With DD-PBE0, we obtain for a-In-Ga-Zn-O (In:Ga:Zn = 4:1:1) containing an Cl_i defect (mean over sites, Fermi level at the conduction band minimum, against ½Cl2) (remark: a learned potential made the glass; not checked against measurements) a formation energy of the defect in the -1 charge state of -0.92 eV.

Calculations on a shorted capacitor of tetragonal (P4mm) PbZr0.5Ti0.5O3 (001) between Ir(001) electrodes (17 cation planes thick, ending in (Zr,Ti)O2, ordered alloy, fcc Ir strained to fit the film, abrupt single-domain model) with r2SCAN+rVV10 (remark: not checked against measurements) yield a lowest eigenvalue of the in-plane strain tensor of the electrode matched to the film (tension positive) of 3.7 % and a principal strain ε_max of the electrode constrained to the film lattice (negative if compressive) of 3.7 %.

With PBEsol on HSE06 geometries, we obtain for O on N's site next to interstitial H in BN in F-43m (charge +1, spin 1/2, about C3v symmetry, nucleus: N with 4 B at 1.54 to 1.57 Å, 4.54 Å from the atom with the most spin, mean of 3 alike) (remark: this charge is never the stable one) an isotropic hyperfine parameter A_iso of ¹⁴N of 4.06 MHz, a ¹⁴N dipolar HFCC A_dip (A∥ = A_iso + 2A_dip) of 0.54 MHz, a ¹⁴N quadrupole coupling constant e²qQ/h of -0.17 MHz and a spin density integrated over the atom's Voronoi cell of 0.009 electrons.

With HSE06 ΔSCF on r2SCAN+rVV10 geometries, we obtain for a surface Zn atom (bonded to 4 O; 1.3 Å below the adsorbate-free surface's top heavy atom; one of 3 alike) beside reacted ZnEt2 (split into C2H5Zn (on O) and C2H5 (on Zn)) on hydroxylated wurtzite ZnO(0001), with 5.6 bridging OH per nm² (coverage 0.92 per nm²) (remark: its lab check passed, but had no case like this; the slab has an unscreened polarization field; the slab's own field lowers the top's lines by roughly 0.2 eV against the substrate's; other products may be lower) a Zn 2p3/2 BE shift from the substrate signal of 0.69 eV.